Calculated properties

[r²SCAN+rVV10] wurtzite ZnO with Na on 8.33% of the cation sites and Al on 8.33% of the cation sites, stress-free, one quasi-random Zn40Na4Al4O48 cell, uniform polarization reversal through the layered hexagonal structure: average relative displacement of anions and cations on polarization reversal = 1.235 angstrom, effective anion charge averaged over the switching path = -2.01 e
[r²SCAN+rVV10] Ce-doped polar orthorhombic Hf0.5Zr0.5O2 (Pca2₁) with Ce on 12.5% of cation sites, biaxially strained (-2%) (111) film, single Hf14Zr14Ce4O64 SQS, coherent polarization reversal through the tetragonal structure: average relative displacement of anions and cations on polarization reversal = 0.563 angstrom, effective anion charge averaged over the switching path = -1.95 e
[r²SCAN+rVV10] polar orthorhombic (Pca21) HfO2 with Y on 12.5% of the cation sites and compensating vacancies on 3.12% of the O sites, (001) film at -2% biaxial strain, one quasi-random Hf28Y4O62 cell, uniform polarization reversal with the polar and spacer layers swapping roles (remark: includes an atom's hop to another site): average relative displacement of anions and cations on polarization reversal = 0.480 angstrom, effective anion charge averaged over the switching path = -2.05 e
[r²SCAN+rVV10] polar o-ZrO2 with 12.5% of the cations replaced by Sc and 3.12% of the O sites left vacant as compensation, (001) thin film, in-plane biaxial strain 0%, one Zr28Sc4O62 quasirandom supercell, homogeneous ferroelectric switching along the Pbcm path in which O²⁻ penetrates the cation planes: average relative displacement of anions and cations on polarization reversal = 0.808 angstrom, effective anion charge averaged over the switching path = -2.00 e
[r²SCAN+rVV10] polar o-ZrO2 with 3.12% of the cations replaced by Zn and 1.56% of the O sites left vacant as compensation, biaxially strained (0%) (111) film, single Zr31ZnO63 SQS, coherent polarization reversal through the tetragonal structure: average relative displacement of anions and cations on polarization reversal = 0.533 angstrom, effective anion charge averaged over the switching path = -1.97 e